Computed values

crystal; symmetry; case; functional; remark; surface formation energy [J m-2]
rock-salt LiI; -; (110) surface plane, film thickness 10.5 Å; GGA-PBEsol; -; 0.24
PbGe2C; P-6m2; (11-20) surface, 9.8 Å film; r²SCAN; doubtful: it includes the strain energy of another functional's geometry; 0.72
HfSe2; P21/c; (001) surface plane, film thickness 6.6 Å; GGA-PBE; -; 0.25
NbW2Mo2; Cm; (010) surface plane, film thickness 4.5 Å; SevenNet-l3i5 (machine-learned potential); -; 2.67
HgMg4Te5; I-4; (100) surface, 20.4 Å film; RPBE; doubtful: it includes the strain energy of another functional's geometry; 0.45
Sr3CrN3; P63/m; (0001) surface plane, film thickness 5.3 Å; PET-OMat-S (machine-learned potential); -; 0.45
Ta5VC6; C2/m; (100) surface plane, film thickness 13.2 Å; r²SCAN; doubtful: it includes the strain energy of another functional's geometry; 1.29
Fe2PtPd; Pmmm; (110) surface plane, film thickness 4.3 Å; GGA-PBEsol; -; 2.01